Simulation summary

At the LDA level, Co2Cu7 in P-31m shows a calculated E_g of 0.00 eV.